First-principles data

When Co1 Cu2 (I4/mmm, No. 139) is calculated with WC, the DOS within ~0.2 eV of EF is 0.809 states/eV per atom, the ⟨vF⟩ is 3.577 10⁵ m/s, the spin polarization around the Fermi energy is -59.91 % and the highest spin moment of any atom is 1.572 μB. When the (11-20) surface of NbSiC2 (R3m) (8.0 Å film) is calculated with PBE, the DOS within ~0.2 eV of EF is 0.282 states/eV per atom.